monoclinic ZrO₂ (P2₁/c, #14), N-Y pair (N_O–Y_Zr), charge +3, spin 1/2, on the O site with 3 Zr at a mean 2.09 Å, about C1 symmetry, nucleus: Zr with 7 O at 2.02 to 2.31 Å and 1 N at 2.62 Å, 2.62 Å from the atom with the most spin; PBEsol on HSE06 geometries (remark: the isotropic part is numerically unsure by about 3 MHz; the isotropic part lacks core polarization); isotropic component of the ⁹¹Zr hyperfine tensor -13.4 MHz